Calculated properties

ordered HgAl$_2$Ge$_{0.5}$Si$_{0.5}$As$_4$ (Pm, #6) by r2SCAN+rVV10 → effective static dielectric constant seen by a point charge 13.6
Li2HgSiO4 (Pmn21) by DFT-r2SCAN → volume per atom 11 Å^3/atom
LiVMoS$_4$ (Pmma, #51) by DFT-HSE06 → formation energy -1.2 eV per atom
BiFeO$_3$ (Pcca, #54) by r2SCAN+U → formation energy -1.5 eV per atom